Simulation summary

(10-1) Ni5O6 surface [C2/m], Ni5O6 termination above Ni5O6, from the bulk band edges by HSE06 => EA 4.40 eV
(110) Zn2Ge3O8 surface [C2/m], O termination above O and Zn, from the bulk band edges by r2SCAN => EA 4.83 eV
anti-Ruddlesden-Popper Ca4Sb2O [I4/mmm], (110) surface, ending in half a plane of Ca over Ca2Sb2O, from the bulk band edges by r2SCAN+rVV10 => EA 1.44 eV
(110) ordered CuInSe1.5S0.5 surface [C2], Se termination above In, from the bulk band edges by HSE06 => EA 4.77 eV
hexagonal SrNiO3 [P63/mmc], (11-20) surface, ending in O over SrNiO, from the bulk band edges by HSE06 => EA 4.39 eV
(130) ordered Ba0.75Sr0.25O surface [Cmmm], half a layer of Ba termination above O, from the bulk band edges by HSE06 => EA -0.26 eV
(110) ordered Hg0.5Cd0.5S surface [Pna21], CdS termination above CdS, from the bulk band edges by r2SCAN+rVV10 => EA 5.22 eV
(11-1) ordered Cd0.5Zn0.5Te0.75Se0.25 surface [C2], ZnTe termination above CdTe, from the bulk band edges by HSE06 => EA 4.02 eV
(100) Ti4Y3O12 surface [Pnma], 2 O termination above Y and O, from the bulk band edges by r2SCAN+U => EA 2.86 eV
(100) BaSbF5 surface [Pbcm], 2 F termination above Sb, from the bulk band edges by r2SCAN => EA 2.08 eV
LiBrO4·H2O [C2/c], (101) surface, ending in half a plane of O over half a plane of O and H, from the bulk band edges by HSE06 => EA 3.87 eV
(010) BaMoO6Se surface [P21/c], half a layer of O termination above O, Mo, half a layer of O and Se, from the bulk band edges by HSE06 => EA 4.23 eV
(011) CuBSeS surface [I212121], S termination above B, from the bulk band edges by r2SCAN => EA 3.68 eV
(101) ordered Ba0.5Sr0.5TiO3 surface [P4/mmm], half a layer of SrO termination above TiO2, from the bulk band edges by HSE06 => EA 2.90 eV
Bi4As2Se3 [P-3m1], (0001) surface, ending in Se over Bi, from the bulk band edges by HSE06 => EA 5.04 eV
(100) TiBa4As4 surface [P-43n], 4 Ba (out of Ba4As2) termination above 2 Ba, 2 As, 4 As and 3 Ti, from the bulk band edges by r2SCAN+rVV10 => EA 1.42 eV
(11-1) Ag2GeTe3 surface [Cc], half a layer of Ag termination above Ag and Te, from the bulk band edges by HSE06 => EA 5.08 eV
(001) C2H3KS3 surface [P21/c], H termination above S, from the bulk band edges by r2SCAN+rVV10 => EA 2.82 eV
(001) InFe2O4 surface [P2/c], half a layer of In termination above O, from the bulk band edges by r2SCAN => EA 4.73 eV
MgB4O7 (magnesium tetraborate) [Cmcm], (110) surface, BO termination above 3 O, from the bulk band edges by HSE06 => EA -1.06 eV
(0001) TiTl2F6 surface [P-3m1], Tl termination above 3 F, from the bulk band edges by r2SCAN => EA 3.47 eV
(010) C11H10Cl2CuIN2S2 surface [P-1], H termination above S, C and CHS, from the bulk band edges by r2SCAN+rVV10 => EA 2.25 eV
(001) Ca4CN4 surface [Pnma], Ca termination above N, from the bulk band edges by r2SCAN => EA -0.12 eV
C16H20CoN14S2 [P-1], (010) surface, ending in H (out of 3 H) over 2 H (out of H2N2), C (out of CH), C, H (out of CH), 2 N (out of H2N2), 2 H (out of 3 H) and CHN, from the bulk band edges by r2SCAN+rVV10 => EA 2.51 eV